First-principles data

α-cristobalite SiO2(101) with 4.9 single silanols per nm², band of the umbrella of CH3 bonded to Si (2 modes per cell) at the reacting site after the step O-H* + SiMe3(NEt2) → O-SiMe2(NEt2)* + CH4, 1.6 nm² cell; DFT (PBEsol) (remark: not checked against measurements; the product may have lower forms); surface-normal component of the infrared intensity per cell 21 km/mol